DFT results

amorphous SiO2 with 4.1 OH per nm², reaction O-H* + Mo(C6H6)2 → O-Mo(C6H6)(C6H6·H)* at a full inhibitor layer of bis(dimethylamino)dimethylsilane (bound by SiMe2(NMe2)2 + H* → SiC4H12N* + C2H7N; 2.1 per nm²), less one molecule per cell,, 1.45 nm² cell / optB88-vdW//r²SCAN+rVV10 (remark: not checked against measurements; a spectator ligand has slipped on or left its metal; a structure isn't fully relaxed; one patch of a glass that a learned potential made; the reference layer relaxed to a lower form; the slab has a lower form) / transition-state energy (relative to the separated reactants) 0.88 eV / shift of the transition-state energy by the inhibitor (inhibited less uninhibited surface, each at its best site) 1.30 eV